Formula, Symmetry, System, Theory, Remark, Highest Γ-point phonon frequency [cm⁻¹]
Li2AgBiBr6, R3, +1% biaxial strain in the (0001) plane, PBEsol, without LO-TO splitting, 229